formula; case; theory; remark; quadrupole coupling C_Q of ²H [MHz]; field-gradient asymmetry η
amorphous InGaZnO4 (cooled at 3 K/ps); "H atom (of a hydroxyl; nearest O at 0.978 and 1.84 Å; its O has Ga at 1.90 Å (which has 4 O), Ga at 2.03 Å (5 O)) at interstitial H (charge +1; as a hydroxyl; nearest metals Ga at 2.3 Å, Ga at 2.4 Å, In at 2.6 Å, Ga at 3.0 Å and Ga at 3.0 Å)"; LAK on r2SCAN geometries; "such values missed their lab check, which had only other elements; a learned potential made the glass"; 0.245; 0.05